{"formula": "diamond (carbon)", "case": "defect pair of a substitutional magnesium impurity and a substitutional oxygen impurity, charge +2, spin 1, about C3v symmetry, nucleus: C with 4 C at 1.52 to 1.55 Å, 2.32 Å from the atom with the most spin, mean of 3 alike", "xc": "r²SCAN on HSE06 geometries", "integrated spin magnetization in the atom's Voronoi volume [electrons]": 0.038}
{"formula": "TS2 for cleavage of the Si–O bond of the SiO₂ model cluster Si(OH)₃-OSi(OH)₃ by HF in water", "case": "1 further explicit water, etchant at 1 mol/L, associative path; at this point: H transfer", "xc": "ωB97M-V/SMD//B3LYP-D4", "WBI(Si–O_leaving)": 0.56, "IAO atomic charge at the Si centre [e]": 1.93, "partial charge on the leaving oxygen from intrinsic atomic orbital analysis [e]": -1.05}
{"formula": "Rh(MeCp) adsorbed on Rh(211) precovered with 5.6 O per nm²", "case": "1.07 nm² cell", "xc": "r²SCAN+rVV10//rev-vdW-DF2", "remark": "the same calculation in rev-vdW-DF2 missed its lab check on clean surfaces; the search may have missed a lower arrangement of the layer; the slab's lower magnetic state isn't used", "formation energy w.r.t. Rh(s) + CH₄(g) + H₂(g) [eV]": 5.26}
{"formula": "cubic RhAl (rhodium aluminide)", "sg": "Pm3̄m, #221", "case": "aluminum diffusion via vacancies, diffusion of the material's own atoms", "xc": "PBEsol on r²SCAN geometries", "remark": "not checked against measurements; activation energies built on it missed their lab check", "activation energy for migration in three dimensions [eV]": 2.11}
{"formula": "rearranged fluorinated wurtzite-type ZnO(101̄0) with surface F, after 2-for-1 replacement of oxygen by fluorine (4.5 O replaced per nm²)", "case": "lateral cell area of 1.34 nm²", "xc": "rev-vdW-DF2//r²SCAN+rVV10", "remark": "a rebuilt layer, which a real surface needn't reach", "shift of the vacuum level from the unmodified surface, relative to the potential deep in the slab [eV]": -0.02}
{"formula": "gas-phase dissociative ionization e⁻ + SiCl3(NEtMe) → SiCl3 + NEtMe⁺ (rearranged) + 2 e⁻", "xc": "CCSD(T)//ωB97X-D3(BJ)", "remark": "not checked against measurements", "thermodynamic threshold energy at 0 K [eV]": 9.47}
{"formula": "single H substituting for one O in amorphous In–Sn oxide of composition In:Sn = 5:1", "case": "n-type limit (E_F at the CBM), references ½O₂ and ½H₂", "xc": "r2SCAN meta-GGA", "remark": "a learned potential made the glass; not checked against measurements", "formation energy spread (1σ) over sites at charge +1 [eV]": 0.46}
{"formula": "aqueous cleavage of the Ge-Ge bond of GeH₂(OH)-GeH₃ (a cluster model of germanium) by HF with H₃O⁺", "case": "3 extra explicit H2O, [preassociated etchant] = 1 M, direct route, no adduct", "xc": "ωB97M-V/SMD//B3LYP-D4", "remark": "this method missed its lab check; ωB97M-V's barriers for Ge and SiGe are far above those from measured etch rates", "gas-phase electronic energy component of the Gibbs free energy of activation at 25 °C [kJ/mol]": 140.0, "continuum solvation contribution to ΔG‡ at 25 °C [kJ/mol]": -47.0, "ΔZPE term of the free-energy barrier ΔG‡ at 25 °C [kJ/mol]": 8.4, "thermal enthalpy contribution to ΔG‡ at 25 °C [kJ/mol]": 0.2, "−TΔS‡ at 25 °C [kJ/mol]": 52.3}
{"formula": "unsupported 2-cation-layer (010) slab cleaved from ferroelectric o-Hf₀.₅Zr₀.₅O₂ (Pca21)", "case": "polarization along c, alternating Hf and Zr planes, 2 O per 27 Å² cell on each surface replaced by 2 F each", "xc": "one-shot HSE06 on r²SCAN+rVV10 orbitals and geometries", "remark": "not checked against measurements; the bare film is only metastable; it may have no barrier to the lower form; only metastable", "ΔIP vs. bare film (bulk VBM reference, mean of both surfaces) [eV]": 2.68}
{"formula": "intermediate of the gas-phase oxidative addition Ir(EtCp)(CO) + SiH2Cl2 → IrH(SiHCl2)(EtCp)(CO)", "case": "triplet state, old and new bonds both present", "xc": "r²SCAN-D4//ωB97X-D3(BJ)", "remark": "not checked against measurements; strong spin-orbit coupling is left out", "enthalpy change from the free reactants at 298 K [kJ/mol]": -34.2}
{"formula": "a-In-Ga-O (cation ratio In:Ga = 1:1)", "case": "O atom (bonded to 2 In and 1 Ga at 1.91 to 2.12 Å) (the higher in coupling of 2 such), pristine, quenched model 8", "xc": "r²SCAN with semicore states", "remark": "such values missed their lab check; a learned potential made the glass; the sign means little, as η is near 1", "¹⁷O NMR quadrupolar coupling parameter C_Q [MHz]": 3.90}
{"formula": "AlP", "sg": "F-43m", "case": "in tension along [110], other stresses relaxed", "xc": "HSE06 on r²SCAN geometries", "remark": "the same calculation in r2SCAN missed its lab check", "ideal tensile strength (ITS) estimate at the critical strain from r2SCAN [GPa]": 19.0}
{"formula": "loss of the CH₃N(CH₃)CH₂C(CH₃)O ligand from Ni(CH₃N(CH₃)CH₂C(CH₃)O)* to give Ni* + CH₃N(CH₃)CH₂C(CH₃)O* on the Al termination of Ni₂Al₃(101̄1)", "xc": "optB88-vdW//rev-vdW-DF2", "remark": "the same calculation in rev-vdW-DF2 missed its lab check; the saddle has no imaginary mode on a rigid slab; an earlier saddle may be higher", "reaction barrier measured from the adsorbed reactant [eV]": 0.81}
{"formula": "clean GaN(0001)-(2×2) surface with Ga adatoms", "case": "reaction B(C2H5)3(g) → B(C2H5)2* + C2H5* (dissociative adsorption; B(C2H5)2 goes to the Ga adatom and C2H5 to the Ga rest atom) at an adatom and the nearest rest atom (bare Ga and bare Ga), 1.05 nm² slab cell", "xc": "rev-vdW-DF2//r²SCAN+rVV10", "remark": "not checked against measurements", "E_ads before reaction (negative = bound) [eV]": -0.63, "overall reaction energy, from the separated reactants to the product [eV]": -0.31}
{"formula": "monoclinic hafnium dioxide", "case": "defect pair of a scandium dopant on a hafnium site and hydrogen at an interstitial site, charge +1, spin 1/2, about C1 symmetry, nucleus: O with 3 Hf at 2.05 to 2.13 Å, 2.72 Å from the atom with the most spin", "xc": "HSE06 hybrid DFT", "principal component of A(¹⁷O) with the smallest absolute value [MHz]": 1.77, "intermediate-magnitude principal value of the ¹⁷O hyperfine tensor [MHz]": 2.12, "oxygen-17 hyperfine interaction tensor eigenvalue farthest from zero [MHz]": -18.8, "core-polarisation term of the isotropic ¹⁷O HFCC [MHz]": 5.73}
{"formula": "Si2N2O on Si(001)", "case": "O atom (bonded to 2 Si at 1.59 to 1.66 Å with an angle of 167°; 2.6 Å from the defect's centre; 0.3 Å into the amorphous Si2N2O from the interface) at an O vacancy (charge 0; 0.1 Å into the Si from the interface) in a stack", "xc": "r²SCAN ΔSCF on HSE06 geometries", "remark": "atoms' shifts narrowly missed their lab check; one small model of the interface", "O 1s binding energy shift with respect to the same atom without the defect [eV]": -0.23}
{"formula": "gas-phase ion-pair formation e⁻ + SiF3(StBu) → SiF2(StBu)⁺ + F⁻ + e⁻", "xc": "CCSD(T)//ωB97X-D3(BJ)", "remark": "not checked against measurements", "thermodynamic threshold energy at 0 K [eV]": 10.73}
{"formula": "substitutional fluorine impurity (F_O) in amorphous In-Ga-Zn-O of composition In:Ga:Zn = 3:2:1", "case": "O site, original bond lengths Ga–O 1.91 Å, In–O 2.17 and 2.21 Å, Zn–O 2.24 Å, E_F at the CBM, referenced to ½F₂ and ½O₂", "xc": "HSE06 (relaxed in HSE06)", "remark": "a learned potential made the glass; not checked against measurements; one site in one model; includes a lasting rearrangement of the glass", "charged-state formation energy (q = +1) [eV]": -1.19}
{"formula": "amorphous 1:2:1 indium-gallium-zinc oxide", "case": "O atom (bonded to 2 Ga and 1 Zn at 1.87 to 1.96 Å), pristine, quenched model 7", "xc": "r²SCAN with semicore states", "remark": "such values missed their lab check; a learned potential made the glass; the sign means little, as η is near 1", "¹⁷O NMR quadrupolar coupling parameter C_Q [MHz]": 5.18}
{"formula": "β-carborundum", "case": "vanadium dopant on a carbon site, q = +1, spin moment 2 μB, V relaxed off-site into an interstitial-vacancy-like configuration, without phonon-carrier scattering", "xc": "HSE06 (partly with r²SCAN force constants) + T-matrix and Boltzmann transport", "remark": "the same calculation in r2SCAN missed its lab check on dopants that give free carriers; the defect's scattering is probably a little low; leaves out scattering by the defect's spin or reorientation; may not be converged in the phonon mesh", "lattice thermal conductivity at room temperature for a defect concentration of 1 × 10¹⁷ cm⁻³ [W/mK]": 537, "phononic thermal conductivity at room temperature with 1 × 10¹⁸ defects per cubic centimeter [W/mK]": 504, "phonon thermal conductivity at room temperature and a defect density of 1 × 10¹⁹ cm⁻³ [W/mK]": 360, "phonon thermal conductivity at room temperature and a defect density of 1 × 10²⁰ cm⁻³ [W/mK]": 158}
{"formula": "beta-gallia", "sg": "C2/m, #12", "case": "defect pair of a calcium dopant on a gallium site and a titanium dopant on a gallium site, charge +1, spin 1/2, on the Ga site with 6 O at a mean 2.00 Å and the Ga site with 6 O at a mean 2.00 Å, about C1 symmetry, nucleus: Ca with 6 O at 2.14 to 2.30 Å, part of the defect, 2.3 Å from the atom with the most spin", "xc": "PBEsol on HSE06 geometries", "remark": "the sign means little, as η is near 1", "⁴³Ca nuclear quadrupole coupling constant [MHz]": -3.34}
{"formula": "amorphous 2:1:3 indium-gallium-zinc oxide", "case": "In atom (bonded to 5 O; 2.18 Å from the defect) at an O vacancy (charge 0; the missing O was bonded to 2 In and 1 Zn; nearest metals Zn at 1.3 Å, In at 2.1 Å, In at 2.2 Å, Ga at 2.9 Å and Ga at 3.0 Å)", "xc": "HSE06 on r²SCAN geometries", "remark": "such values missed their lab check, which had only other elements; a learned potential made the glass", "indium-115 quadrupolar coupling C_Q [MHz]": -271}
{"formula": "the reaction Al(CH3)2(Cp)* → Al(CH3)2* + (Cp)* on Al/Cu-terminated θ-CuAl2(101)", "xc": "harmonic transition-state theory on RPBE//rev-vdW-DF2", "200 °C forward rate constant, log10(k/s⁻¹)": 9.9, "300 °C forward rate constant, log10(k/s⁻¹)": 10.5, "400 °C forward rate constant, log10(k/s⁻¹)": 10.9, "log10 of the backward rate constant in site⁻¹ s⁻¹ at 300 °C and unit coverages": 8.1, "log10 of the reactive sticking coefficient at 300 °C": -7.4}
{"formula": "reaction HfHCp(NH)Cl* → HfCp(NH)Cl* + H* on Hf/N-terminated HfN(100)", "xc": "rev-vdW-DF2", "remark": "this method missed its lab check", "reaction barrier measured from the adsorbed reactant [eV]": 0.71}
{"formula": "inward diffusion of H at the Mo(111) surface", "case": "the most weakly bound atom of an adsorbed layer of 15.5 H atoms/nm² (8 per cell), with the others left on the surface, from its most stable site on the surface to that up to 2.15 Å deep", "xc": "RPBE on rescaled rev-vdW-DF2 geometries", "remark": "not checked against measurements; a lower route may have been missed", "overall activation energy (no ZPE) [eV]": 0.88}
{"formula": "reactant complex of the gas-phase ligand exchange NbCp(CO)4 + Al(CH3)3 → Nb(CH3)(CO)4 + Al(CH3)2Cp", "case": "in the singlet electronic state", "xc": "PBE0-D3(BJ)//ωB97X-D3(BJ)", "remark": "not checked against measurements", "enthalpy change from the free reactants at 298 K [kJ/mol]": -22.3}
{"formula": "rock-salt magnesium monoxide", "case": "defect pair of a lithium dopant on a magnesium site and a titanium dopant on a magnesium site, charge 0, spin 1/2, about Cs symmetry, nucleus: Ti with 6 O at 1.97 to 2.13 Å, part of the defect and with the most spin", "xc": "PBEsol on HSE06 geometries", "integrated spin magnetization in the atom's Voronoi volume [electrons]": 0.853}
{"formula": "β-ZrF₄(100) with one extra ZrF₄ unit", "case": "reaction Zr* + 4 F* + 3 Htfac(g) → ZrF(tfac)3(g) + 3 HF(g) (tfac = trifluoroacetylacetonate) at the added Zr atom (originally bonded to 6 F), lateral cell area of 1.54 nm²", "xc": "HSE06-D3(BJ)//r²SCAN+rVV10", "remark": "r2SCAN+rVV10 missed its lab check on which materials etch", "overall reaction energy per atom removed [eV]": 1.38}
{"formula": "bare Cu(111)", "case": "ordered monolayer of the phosphonic acid C2H7O3P (R-PO(OH)2 → RPO3H* + ½ H2, R = ethyl), 5.21 molecules per nm², 2 per cell", "xc": "BEEF-vdW on rev-vdW-DF2 geometries", "remark": "this kind of calculation missed its lab check; such changes were mostly too negative", "work function change upon coating [eV]": -0.95}
{"formula": "Si–As bond rupture of SiF₃–AsH₂, a Si:As cluster model, by water-solvated HF₂⁻", "case": "1 M etchant, 3 more waters treated explicitly, associative channel", "xc": "r²SCAN-D4/SMD//B3LYP-D4", "remark": "this method missed its lab check; the change with temperature is unreliable; rough, as its top isn't a saddle", "common logarithm of the transition-state theory (TST) rate per bond per second in 1 molar etchant at 80 °C": 7.1}
{"formula": "amorphous NbN with one added Li atom", "case": "inserted into the largest voids, then relaxed, average over sites", "xc": "PBEsol on r²SCAN geometries", "remark": "not checked against measurements; a learned potential made the glass", "solution energy relative to bulk Li [eV]": -0.75}
{"formula": "amorphous 1:1:4 indium-gallium-zinc oxide", "case": "Zn atom (bonded to 4 O; to 3 O without the defect; 2.59 Å from the defect) at an O vacancy holding two H (charge +2; as one H on metal and a hydroxyl; the missing O was bonded to 1 In, 1 Ga and 2 Zn; nearest metals Ga at 1.9 Å, Zn at 2.0 Å, In at 2.6 Å, Ga at 3.3 Å and Zn at 3.5 Å)", "xc": "HSE06 on r²SCAN geometries", "remark": "such values missed their lab check; a learned potential made the glass; the structure isn't a minimum in HSE06", "C_Q(⁶⁷Zn) [MHz]": -28.5}